Calculated properties

Formula & Case & Method & Remark & Result \\
\hline
amorphous multicomponent oxide with In, Ga and Zn cations in a mole ratio of 1:3:6 & Zn atom (neighbours O at 1.98, 2.00 and 2.05 Å; H at 1.62 Å; nearest metal Zn at 3.00 Å; 1.62 Å from the defect) at an O vacancy holding one H (charge -1; as H on metal; the missing O was bonded to 1 Ga and 2 Zn; nearest metals Ga at 1.5 Å, Zn at 1.7 Å, Zn at 1.8 Å, Zn at 2.7 Å and Ga at 3.3 Å) & r2SCAN & not checked against measurements; a learned potential made the glass; metals trap two of the electrons, and in HSE06 such forms are almost never as stable as charge +1; without the cell's charged background, about 0.2 eV higher per unit of positive charge; with the core hole its sign may differ & initial-state contribution to the Zn 1s binding energy shift from the average over Zn atoms in the defect-free film 0.26 eV; initial-state ΔBE(Zn 1s) vs. the same atom without the defect -0.35 eV \\
gas-phase ligand exchange Si(CH3)3(N(CH3)2) + Si2H6 → SiH(CH3)3 + CH3N(CH3)SiH2SiH3 & - & ωB97M-V//ωB97X-D3(BJ) & - & Eckart tunneling correction factor for the highest transition state at 100 °C 1; Eckart tunneling correction factor for the highest transition state at 200 °C 1; Eckart tunneling correction factor for the highest transition state at 300 °C 1; Eckart tunneling correction factor for the highest transition state at 400 °C 1 \\
NH2/H-terminated Si(100)-(2×1) (one of each per dimer, all NH2 on the same side of the dimer row) & band of the scissor of NH2 bonded to Si (2 modes per cell) at the reacting site after the step N-H* + SiMe3(NMe2) → N-SiMe3* + HNMe2, 1.2 nm² supercell & r2SCAN+rVV10 & the product may have lower forms & intensity-weighted mean harmonic frequency 1568 cm-1; harmonic vibrational frequency upon H-to-D isotopic substitution 1159 cm-1 \\
5-atom Ta cluster on clean W2N(001) in the tetragonal β-Mo2N structure type & putative global minimum, unreacted with the surface & RPBE & the same calculation in r2SCAN+rVV10 missed its lab check; rests on an intact structure that is metastable against reacting with the surface; the surface is metastable, as it has a lower form & energy released per atom when isolated adatoms aggregate into the cluster (positive if exothermic) 0.77 eV; reaction energy for cluster(N) → cluster(N−1) + isolated adatom, all adsorbed 0.82 eV; energy per atom relative to the bulk metal 0.92 eV; Eb/n relative to isolated gas-phase atoms (positive = bound) 6.55 eV; fragmentation energy into adsorbed clusters of 3 and 2 atoms 2.09 eV \\
adsorption system of SiF2 on hydroxylated ZrO2(-111) (monoclinic phase), 4.5 bridging OH nm^-2 & molecular adsorption, coverage 0.75 nm⁻² & r2SCAN+rVV10 & not checked against measurements; a bond of the surface opens & adsorption energy (negative if bound) -2.27 eV \\
SiOCN (amorphous, 11 at% H, model formula Si40O40N18C10H14) & one Xe atom & r2SCAN on r2SCAN+rVV10 geometries & not checked against measurements; the glass is a bond-switching model & median permeation barrier over 5 cells (highest point on the lowest-barrier path through the glass, relative to the free gas) 2.78 eV; median diffusion barrier over 5 cells (highest point on the lowest-barrier path through the glass, relative to the lowest-energy site) 2.79 eV \\
tetragonal (P42/nmc) ZrO2:Lu with Lu at a cation-site fraction of 12.5% and compensating V_O at an O-site fraction of 3.12% & fully relaxed, single Zr28Lu4O62 SQS & HSE06 & not checked against measurements & smallest pseudocubic lattice constant 5.105 angstrom; second-longest pseudocubic lattice parameter 5.110 angstrom; longest pseudocubic lattice constant 5.152 angstrom \\
luzonite-type Ga3AlAs4 & Zn_Al, alloy with ordered site occupancies & r2SCAN with HSE06 band edges & this method missed its lab check & q_max (stable charge states) 0.00 e; lowest value of q among the stable charge states -1 e \\
aqueous conversion of [Al(C2H7O7P2)(H2O)4]²⁺ (octahedral, singlet, ligand bound by 2 phosphoryl O, protonated at alcohol O and phosphoryl O ×3) to [Al(C2H7O7P2)(H2O)5]²⁺ (octahedral, singlet, ligand bound by 1 phosphoryl O, protonated at alcohol O and phosphoryl O ×3) & balanced by liquid water; ligand, in any protonation state: 1-hydroxyethane-1,1-diphosphonate & ωB97M-V/SMD//B3LYP-D4 with 12 explicit outer waters and a learned potential's vibrations & not checked against measurements; unsure by about 10 kJ/mol & standard free energy change ΔG° at 25 °C 7.0 kJ mol⁻¹ \\
gas-phase reaction SnCl3(NiPr2) → SnCl3 + NiPr2 & - & CCSD(T)//PBE0-D3(BJ) & not checked against measurements & bond strength as the dissociation enthalpy at T = 298 K 256.9 kJ mol⁻¹ \\
gas-phase reaction Zr(NH2)4 → Zr(NH2)3 + NH2 & - & r2SCAN-D4//PBE0-D3(BJ) & not checked against measurements & bond strength as the dissociation enthalpy at T = 298 K 391.5 kJ mol⁻¹ \\
monoclinic hafnia & Si_Hf–Sn_Hf center, charge -2, C1 symmetry, local vibrational mode: the 2nd highest of 3 & r2SCAN & the structure may be metastable in r2SCAN & mode kinetic energy fraction on O at 1.65 Å from the defect's Si 0.38; fractional contribution of the defect's silicon atom to the kinetic energy of the mode 0.26; mode kinetic energy fraction on O at 1.67 Å from the defect's Si 0.23 \\